Calculated properties

Q: What does B3LYP-D4/C-PCM with 12 explicit outer waters give for the uncharged aqueous species [Fe(NO3)3(H2O)2] (pentagonal bipyramidal, sextet, ligand bound by 5 O; ligand, in any protonation state: nitrate)?
A: The average distance from iron to the oxygen donor atoms of the ligand is 2.151 Å, the mean iron–oxygen distance for inner-sphere water ligands is 2.023 Å, the n_HB donated to outer-shell waters is 4 and the n_HB accepted from outer-shell waters is 4.